Simulation summary

calcium sulfite (CaSO3) [P2_1/c, #14] / r²SCAN / shear modulus 37.0 GPa / Young's modulus 94.4 GPa / Poisson ratio 0.27 / density 3.05 g/cm³ / hydrostatic bulk modulus 65.2 GPa / universal anisotropy index 0.82
CsMnGa2(PO4)3·2H2O [C2/c, #15] / r²SCAN+U / shear modulus 34.4 GPa / Young's modulus 90.0 GPa / Poisson ratio 0.31 / density 3.64 g/cm³ / hydrostatic bulk modulus 76.6 GPa / universal anisotropy index 0.39
Nb6Ta2Zr [C2/m, #12] / r²SCAN / shear modulus 35.9 GPa / Young's modulus 100 GPa / Poisson ratio 0.40 / density 10.1 g/cm³ / hydrostatic bulk modulus 166 GPa / universal anisotropy index 0.75
FePd8 [I4/mmm, #139] / r²SCAN / shear modulus 64.7 GPa / Young's modulus 174 GPa / Poisson ratio 0.34 / density 11.4 g/cm³ / hydrostatic bulk modulus 186 GPa / universal anisotropy index 1.1
AsNi5Te2 [I4/mmm, #139] / r²SCAN+rVV10 / shear modulus 27.0 GPa / Young's modulus 67.3 GPa / Poisson ratio 0.24 / density 8.03 g/cm³ / hydrostatic bulk modulus 43.7 GPa / universal anisotropy index 2.4
Lu3Rh9Si2Sn3 [P-62m, #189] / r²SCAN / shear modulus 82.3 GPa / Young's modulus 213 GPa / Poisson ratio 0.30 / density 11 g/cm³ / hydrostatic bulk modulus 174 GPa / universal anisotropy index 0.06
Al3ScZr12 [P4/mmm, #123] / r²SCAN / shear modulus 49.2 GPa / Young's modulus 126 GPa / Poisson ratio 0.28 / density 5.86 g/cm³ / hydrostatic bulk modulus 95.5 GPa / universal anisotropy index 0.64
C3H7FeN2O2S [P-1, #2] / r²SCAN+rVV10 / shear modulus 4.3 GPa / Young's modulus 11.5 GPa / Poisson ratio 0.33 / density 1.89 g/cm³ / hydrostatic bulk modulus 11.0 GPa / universal anisotropy index 3.2
AgMg6Rh5 [Cmmm, #65] / r²SCAN / shear modulus 59.6 GPa / Young's modulus 153 GPa / Poisson ratio 0.28 / density 7.02 g/cm³ / hydrostatic bulk modulus 117 GPa / universal anisotropy index 0.34
CoP2Ti6 [P-62m, #189] / r²SCAN / shear modulus 93.5 GPa / Young's modulus 234 GPa / Poisson ratio 0.25 / density 5.14 g/cm³ / hydrostatic bulk modulus 156 GPa / universal anisotropy index 0.14
IrMn3Sc2 [C2/m, #12] / r²SCAN / shear modulus 67.4 GPa / Young's modulus 166 GPa / Poisson ratio 0.23 / density 7.59 g/cm³ / hydrostatic bulk modulus 100 GPa / universal anisotropy index 0.36
Hf3NiRh2Ga3 [P-62m] / r²SCAN / shear modulus 71.8 GPa / Young's modulus 189 GPa / Poisson ratio 0.31 / density 11.6 g/cm³ / hydrostatic bulk modulus 166 GPa / universal anisotropy index 0.83